Simulation summary

BeZnI2Br2 in C2 by r²SCAN+D3(BJ) (remark: doubtful) → electron effective mass m* 0.88 m_e
rhombohedral ScTiP2 in R-3m, external pressure of 20 GPa by DFT-r2SCAN → calculated band gap 0.00 eV
orthorhombic SrLa2O4 in Cmcm by DFT-PBEsol → lowest optical phonon frequency at Γ (imaginary shown as negative) -39.78 cm⁻¹
Ga4BAs5 in I-4m2 by CHGNet 0.3.0 (machine-learned potential) → lowest optical phonon frequency at Γ (imaginary shown as negative) 25.23 cm⁻¹